{"compound": "ordered WTe0.5Se1.5", "space_group": "P3m1, #156", "method": "r²SCAN and r²SCAN+rVV10", "refractive index for light polarized perpendicular to the c axis": 3.937, "refractive index for light polarized along the c axis": 2.606}
{"compound": "Sb3AsS6", "space_group": "Pmc2_1, #26", "method": "r²SCAN and r²SCAN+rVV10", "refractive index for light polarized along the a axis": 3.850, "refractive index for light polarized along the b axis": 3.439, "refractive index for light polarized along the c axis": 2.797}
{"compound": "MgCa2SbAs", "space_group": "Cmc2_1, #36", "method": "r²SCAN and r²SCAN+rVV10", "refractive index for light polarized along the a axis": 2.907, "refractive index for light polarized along the b axis": 2.906, "refractive index for light polarized along the c axis": 2.888}
{"compound": "GaBe2CuS4", "space_group": "I-42m, #121", "method": "DFT-r2SCAN", "refractive index for light polarized perpendicular to the c axis": 2.442, "refractive index for light polarized along the c axis": 2.462}
{"compound": "Y4SrSi3O13", "space_group": "P6_3, #173", "method": "DFT-r2SCAN", "refractive index for light polarized perpendicular to the c axis": 1.845, "refractive index for light polarized along the c axis": 1.830}
{"compound": "Sr3La4O9", "space_group": "Cc", "method": "DFT-r2SCAN", "index of refraction (polarization at polar angle 33° from z, azimuth 180° from x)": 2.041, "refractive index for light polarized along the b axis": 2.052, "index of refraction (polarization at polar angle 57° from z, azimuth 0° from x)": 2.055}
{"compound": "SnMgAsP", "space_group": "I2_12_12_1, #24", "method": "r²SCAN and r²SCAN+rVV10", "refractive index for light polarized along the a axis": 2.941, "refractive index for light polarized along the b axis": 2.935, "refractive index for light polarized along the c axis": 3.041}
{"compound": "ScNaAs2O7", "space_group": "C2, #5", "method": "DFT-r2SCAN", "refractive index for light polarized along the b axis": 1.756, "index of refraction (polarization at polar angle 27° from z, azimuth 0° from x)": 1.771, "index of refraction (polarization at polar angle 63° from z, azimuth 180° from x)": 1.784}
{"compound": "SbO2", "space_group": "Pna21", "method": "DFT-r2SCAN", "refractive index for light polarized along the a axis": 2.232, "refractive index for light polarized along the b axis": 2.110, "refractive index for light polarized along the c axis": 2.230, "lab value": "refractive index 2 (cervantite, at 589 nm, single value listed)"}
{"compound": "Cs2Te3", "space_group": "Cmc2_1, #36", "method": "DFT-r2SCAN", "refractive index for light polarized along the a axis": 3.222, "refractive index for light polarized along the b axis": 2.007, "refractive index for light polarized along the c axis": 2.840}
{"compound": "Y15LaO24", "space_group": "C2, #5", "method": "DFT-r2SCAN", "index of refraction (polarization at polar angle 57° from z, azimuth 0° from x)": 1.941, "index of refraction (polarization at polar angle 33° from z, azimuth 180° from x)": 1.943, "refractive index for light polarized along the b axis": 1.943}
{"compound": "Ga2TeS2", "space_group": "I41md", "method": "DFT-r2SCAN", "refractive index for light polarized perpendicular to the c axis": 2.477, "refractive index for light polarized along the c axis": 2.402}
{"compound": "C12H24CaCl2N6O7", "space_group": "C2", "method": "DFT-r2SCAN", "index of refraction (polarization at polar angle 30° from z, azimuth 0° from x)": 1.526, "refractive index for light polarized along the b axis": 1.616, "index of refraction (polarization at polar angle 60° from z, azimuth 180° from x)": 1.641}
{"compound": "ZnSr2AsP", "space_group": "Cmc2_1, #36", "method": "r²SCAN and r²SCAN+rVV10", "refractive index for light polarized along the a axis": 2.963, "refractive index for light polarized along the b axis": 2.897, "refractive index for light polarized along the c axis": 2.985}
{"compound": "BiAl2P", "space_group": "I-42d, #122", "method": "DFT-r2SCAN", "refractive index for light polarized perpendicular to the c axis": 3.258, "refractive index for light polarized along the c axis": 3.261}
{"compound": "BiGeF5", "space_group": "P1, #1", "method": "DFT-r2SCAN", "index of refraction (polarization at polar angle 77° from z, azimuth −177° from x)": 1.693, "index of refraction (polarization at polar angle 16° from z, azimuth −34° from x)": 1.707, "index of refraction (polarization at polar angle 81° from z, azimuth 90° from x)": 1.733}
{"compound": "GaAgTeS", "space_group": "I2_12_12_1, #24", "method": "r²SCAN and r²SCAN+rVV10", "refractive index for light polarized along the a axis": 2.794, "refractive index for light polarized along the b axis": 2.858, "refractive index for light polarized along the c axis": 2.816}
{"compound": "CaSb2S4", "space_group": "C2, #5", "method": "r²SCAN and r²SCAN+rVV10", "refractive index for light polarized along the b axis": 2.397, "index of refraction (polarization at polar angle 38° from z, azimuth 180° from x)": 2.812, "index of refraction (polarization at polar angle 52° from z, azimuth 0° from x)": 2.823}
{"compound": "ZnIn2Se4", "space_group": "I-4", "method": "r²SCAN and r²SCAN+rVV10", "refractive index for light polarized perpendicular to the c axis": 2.624, "refractive index for light polarized along the c axis": 2.615}
{"compound": "ordered Mg0.5Zn0.5Se", "space_group": "P-4m2, #115", "method": "r²SCAN and r²SCAN+rVV10", "refractive index for light polarized perpendicular to the c axis": 2.293, "refractive index for light polarized along the c axis": 2.262}
{"compound": "strontium nickelate", "space_group": "P6_3mc, #186", "method": "DFT-r2SCAN", "refractive index for light polarized perpendicular to the c axis": 2.122, "refractive index for light polarized along the c axis": 2.829}
{"compound": "SnPbTe2", "space_group": "R3m, #160", "method": "r²SCAN and r²SCAN+rVV10", "refractive index for light polarized perpendicular to the c axis": 4.332, "refractive index for light polarized along the c axis": 4.713}
{"compound": "TaCu2RbSe4", "space_group": "Ama2, #40", "method": "DFT-r2SCAN", "refractive index for light polarized along the a axis": 2.303, "refractive index for light polarized along the b axis": 2.235, "refractive index for light polarized along the c axis": 2.457}
{"compound": "ordered GeSe0.5S0.5", "space_group": "R3m, #160", "method": "DFT-r2SCAN", "refractive index for light polarized perpendicular to the c axis": 3.009, "refractive index for light polarized along the c axis": 2.637}